DFT results

| Compound | Symmetry | System | Theory | Vacuum work function [eV] |
|---|---|---|---|---|
| EuRh2As2 | I4/mmm | (100) surface, 4.0 Å film | PBEsol | 4.55 |